First-principles data

Formula & Space group & Case & Method & Computed band-gap energy [eV] \\
\hline
Sr3As2(010) surface & Immm & film thickness 6.0 Å & sX-LDA & 0.69 \\
Ni8Ga2Sb & C2/m & - & PBEsol+DMFT & 0.00 \\
Ti4FePd3(110) surface & P4/mmm & film thickness 10.0 Å & HSE06 hybrid DFT & 0.00 \\
Pb3CdSeTe3(010) surface & Cm & film thickness 8.8 Å & HISS & 1.60 \\
ordered Mg0.4Cd0.6S0.6Se0.4(100) surface & Imm2 & film thickness 6.2 Å & AM05 & 1.83 \\
Y2InSn2(100) surface & P4/mbm & film thickness 15.4 Å & HSE06 hybrid DFT & 0.00 \\
ordered Ga0.75Al0.25P0.25As0.75(11-20) surface & P3m1 & film thickness 4.0 Å & HISS+SOC & 2.80 \\
PtPdAgB(11-20) surface & R3m & film thickness 4.6 Å & r2SCAN+SOC & 0.00 \\